DFT results

| Compound | Case | Theory | Remark | Apparent activation energy relative to the separated neutral site and gas-phase H2 [eV] |
|---|---|---|---|---|
| O-vacancy defect near the interface of an amorphous Y2O3 film on amorphous SiO2 | 1.3 Å into the amorphous Y2O3 from interface 1, total charge 0, reaction: among the atoms of the O vacancy + H2, a step that breaks Y-O, Y-H, Y-O and Y-H and forms Y-H, Y-O, Y-H and Y-H | RPBE | one path at one site in one model; a more direct path may be much lower; an end point may not be fully relaxed; more than one step, with one saddle converged; not checked against measurements | -0.10 |